α-cristobalite SiO2(101) with a single-silanol density of 4.9 nm⁻², band of the symmetric Ir-C stretch of CH bonded to two C and Ir (one mode per cell) at the reacting site after the step O-H* + Ir(MeCp)(chd) → O-Ir(chd)* + MeCpH (chd = 1,3-cyclohexadiene), supercell cross-section 1.6 nm²
functional: PBEsol
remark: such values missed their lab check in r2SCAN+rVV10; the product may have lower forms
harmonic frequency: 430 cm-1